DFT results

r²SCAN-D4//ωB97X-D3(BJ) run on the gas-phase dissociative electron attachment e⁻ + WF2Cl4 → WFCl4⁻ + F (remark: not checked against measurements) finished: thermochemical onset at 0 K = 1.38 eV
B2GP-PLYP-D3(BJ)//ωB97X-D3(BJ) run on gas-phase dissociative electron attachment e⁻ + ZnCl2(NCMe) → ZnCl(NCMe) + Cl⁻, NCMe: acetonitrile (remark: not checked against measurements) finished: thermochemical onset at 0 K = 1.05 eV
B2GP-PLYP-D3(BJ)//ωB97X-D3(BJ) run on gas-phase dissociative ionization e⁻ + Ta(NtBu)(NEt2) → Ta(NtBu)⁺ + NEt2 + 2 e⁻ (remark: not checked against measurements; a ground state's spin is unsure) finished: thermochemical onset at 0 K = 10.66 eV
r²SCAN-D4//ωB97X-D3(BJ) run on gas-phase dissociative electron attachment e⁻ + Si(nPr)(OMe) → Si(OMe) + nPr⁻ (remark: not checked against measurements) finished: thermochemical onset at 0 K = 2.92 eV
ωB97M-V//ωB97X-D3(BJ) run on Cl⁻ production by DEA to gas-phase GeClBr with GeBr as the neutral fragment (remark: not checked against measurements) finished: thermochemical onset at 0 K = 0.43 eV
B2GP-PLYP-D3(BJ)//ωB97X-D3(BJ) run on gas-phase dissociative electron attachment e⁻ + Me2SO2 → CH3SO2⁻ + CH3, parent molecule: dimethyl sulfone (remark: not checked against measurements) finished: thermochemical onset at 0 K = 0.52 eV
ωB97M-V//ωB97X-D3(BJ) run on ionizing electron–CF3CHF collision in the gas phase that yields the CF3 cation, a neutral CHF fragment and 2 free electrons, parent molecule: 1,2,2,2-tetrafluoroethyl radical (remark: not checked against measurements) finished: thermochemical onset at 0 K = 12.79 eV
ωB97M-V//ωB97X-D3(BJ) run on gas-phase dissociative electron attachment e⁻ + SiI(NMe2) → SiI + NMe2⁻ (remark: not checked against measurements) finished: thermochemical onset at 0 K = 3.49 eV
r²SCAN-D4//ωB97X-D3(BJ) run on the gas-phase dissociative ionization e⁻ + GaMe(NMe3) → Ga(NMe3) + CH3⁺ + 2 e⁻ (remark: not checked against measurements) finished: thermochemical onset at 0 K = 12.58 eV
B2GP-PLYP-D3(BJ)//ωB97X-D3(BJ) run on appearance of Ni⁺ from gas-phase NiS under electron impact (co-products: S + 2 e⁻) (remark: not checked against measurements) finished: thermochemical onset at 0 K = 10.77 eV
r²SCAN-D4//ωB97X-D3(BJ) run on Si(NH2)3⁻ formation by electron attachment to gas-phase SiH(NH2)3 with loss of a neutral hydrogen atom (remark: not checked against measurements) finished: thermochemical onset at 0 K = 3.27 eV
B2GP-PLYP-D3(BJ)//ωB97X-D3(BJ) run on NiO + Br⁺ + 2e⁻ channel in the electron ionization of gas-phase NiOBr (remark: not checked against measurements; spin-contaminated) finished: thermochemical onset at 0 K = 14.88 eV
PBE0-D3(BJ)//ωB97X-D3(BJ) run on gas-phase dissociative electron attachment e⁻ + pyrimidine → C4H3N2 (SMILES [c]1cncnc1) + H⁻ (remark: not checked against measurements) finished: thermochemical onset at 0 K = 4.15 eV
ωB97M-V//ωB97X-D3(BJ) run on electron-impact fragmentation of HCN gas into the anion CN⁻ and the atomic cation H⁺, parent molecule: hydrogen cyanide (remark: not checked against measurements) finished: thermochemical onset at 0 K = 14.91 eV
CCSD(T)//ωB97X-D3(BJ) run on gas-phase dissociative ionization e⁻ + Se(NEtMe)(OH) → Se(OH)⁺ + NEtMe + 2 e⁻ (remark: not checked against measurements) finished: thermochemical onset at 0 K = 11.45 eV
r²SCAN-D4//ωB97X-D3(BJ) run on gas-phase dissociative ionization e⁻ + Pd(allyl)H → PdH⁺ + allyl + 2 e⁻ (remark: not checked against measurements) finished: thermochemical onset at 0 K = 11.06 eV
CCSD(T)//ωB97X-D3(BJ) run on BF + I⁺ + 2e⁻ channel in the electron ionization of gas-phase BFI (remark: not checked against measurements) finished: thermochemical onset at 0 K = 11.36 eV
B2GP-PLYP-D3(BJ)//ωB97X-D3(BJ) run on gas-phase dissociative electron attachment e⁻ + Hf(OMe)4(NHMe2) → Hf(OMe)3(NHMe2)⁻ + OCH3 (remark: not checked against measurements) finished: thermochemical onset at 0 K = 5.23 eV
B2GP-PLYP-D3(BJ)//ωB97X-D3(BJ) run on gas-phase dissociative electron attachment e⁻ + RhMeF → RhF + CH3⁻ (remark: not checked against measurements) finished: thermochemical onset at 0 K = 2.24 eV
B2GP-PLYP-D3(BJ)//ωB97X-D3(BJ) run on MoF2⁻ + NH2 channel of dissociative attachment to MoF2(NH2) in the gas phase (remark: not checked against measurements; a ground state's spin is unsure) finished: thermochemical onset at 0 K = 2.41 eV
ωB97M-V//ωB97X-D3(BJ) run on gas-phase dissociative ionization e⁻ + ZnMe(dmae) → Zn(dmae)⁺ + CH3 + 2 e⁻, dmae: 2-dimethylaminoethoxo (remark: not checked against measurements) finished: thermochemical onset at 0 K = 9.79 eV
B2GP-PLYP-D3(BJ)//ωB97X-D3(BJ) run on gas-phase dissociative electron attachment e⁻ + SnMe3(OMe) → SnMe3⁻ + OCH3 (remark: not checked against measurements) finished: thermochemical onset at 0 K = 1.97 eV
ωB97M-V//ωB97X-D3(BJ) run on S⁻ production by DEA to gas-phase PbS2 with PbS as the neutral fragment (remark: not checked against measurements) finished: thermochemical onset at 0 K = -0.31 eV
CCSD(T)//ωB97X-D3(BJ) run on TiF2Cl⁺ formation from gas-phase TiF3Cl (e⁻ + TiF3Cl → TiF2Cl⁺ + F + 2e⁻) (remark: not checked against measurements; some of this molecule's thresholds have a large triples correction) finished: thermochemical onset at 0 K = 14.91 eV